Computed values

| Crystal | Symmetry | Method | Mass per unit volume [g cm⁻³] | Energy above the convex hull of competing phases [meV atom⁻¹] | Atomisation energy per atom [eV/atom] | DOS at the Fermi level [per eV per atom] |
|---|---|---|---|---|---|---|
| SrPd$_6$Al$_4$ | #187 | r²SCAN | 7.59 | 31 | 4.54 | 0.37 |